Computed values

TiN(111) capped by 1 ML O in the next-layer N positions, with one in three O bearing H, reaction O-H* + Hf(NMe2)4 → O-Hf(NMe2)3* + HNMe2 (Hf(NMe2)4 = tetrakis(dimethylamido)hafnium) at a full inhibitor layer of 3-hexyne (bound by hexyne + H* → C6H11*; 3.1 per nm²), less one molecule per cell,, 1.62 nm² supercell, gas pressure 10 Pa
functional: transition-state theory on r²SCAN+rVV10
remark: not checked against measurements; from a constrained structure, not a true saddle; other bonds change too; with estimated vibrations
log k_b (base 10, backward reaction, s⁻¹) at 250 °C: 10.0

W(110) (clean surface), tetrakis(dimethylamido)hafnium adsorbed on a full inhibitor layer of CF3C2H4SH (bound by CF3C2H4SH → C3H4SF3* + ½ H2; 6.1 per nm²), less one molecule per cell,, simulation cell cross-section 1.48 nm²
functional: rev-vdW-DF2//r²SCAN+rVV10
remark: not checked against measurements; the reference layer relaxed to a lower form
adsorption energy for molecular (undissociated) adsorption, negative if favorable: -0.49 eV

amorphous HfO2 with 6.7 F per nm², bis(ethylcyclopentadienyl)ruthenium adsorbed on a full inhibitor layer of aniline (bound by aniline → aniline*; 3.3 per nm²), 1.19 nm² cell
functional: r²SCAN+rVV10
remark: one patch of a glass that a learned potential made; the slab has a lower form
closest approach of the molecule's H to any surface F atom: 2.24 angstrom
elevation of the precursor's Ru above the highest non-hydrogen atom of the undisturbed layer: 1.9 angstrom
Bader charge of the adsorbate: 0.00 e

Ru(0001) (clean surface), reaction SiH2(NEt2)2 → C8H21N2Si* + H* (by C-H scission; SiH2(NEt2)2 = bis(diethylamino)silane) at a full inhibitor layer of butanethiol (bound by BuSH → C4H9S* + ½ H2; 5.7 per nm²), simulation cell cross-section 1.57 nm²
functional: rev-vdW-DF2//r²SCAN+rVV10
remark: not checked against measurements; a higher saddle may lie on the way; an unconfirmed saddle; the inhibitors move aside, over an unknown barrier
energy of the transition state with respect to the separated reactants: 2.69 eV
E_a from the adsorbed state: 3.22 eV
increase in TS energy caused by the inhibitor, relative to the uninhibited surface, each at its best site: 5.73 eV

methylated amorphous SiO2 (a model of SiOCH), with 2.8 Si-CH3 and 1.4 OH per nm², bis(acetylacetonato)dicarbonylruthenium adsorbed on a full inhibitor layer of acetic acid (bound by AcOH + OH* → C2H3O2* + H2O; 0.7 per nm²), 1.45 nm² cell, gas at 10 Pa
functional: transition-state theory on rev-vdW-DF2//r²SCAN+rVV10
remark: not checked against measurements; crowded by its periodic images; one patch of a glass that a learned potential made; the slab may have a lower form; with estimated vibrations
log10 of the equilibrium site occupancy (fraction of sites) by the intact molecule at 250 °C, neglecting reactions: -7.2

Cu(111) (clean surface), reaction HfI4 → HfI3* + I* at a full inhibitor layer of butylphosphonic acid (bound by BuPO3H2 → PC4H10O3* + ½ H2; 5.4 per nm²), simulation cell cross-section 1.48 nm²
functional: r²SCAN+rVV10
remark: not checked against measurements; a higher saddle may lie on the way; a surface atom is drawn up, over an unknown barrier; an inhibitor lifts off the surface, over an unknown barrier; an unconfirmed saddle; includes a rearrangement of the surface; the inhibitors move aside, over an unknown barrier
energy of the transition state with respect to the separated reactants: 0.26 eV
E_a from the adsorbed state: 0.63 eV
increase in TS energy caused by the inhibitor, relative to the uninhibited surface, each at its best site: 2.88 eV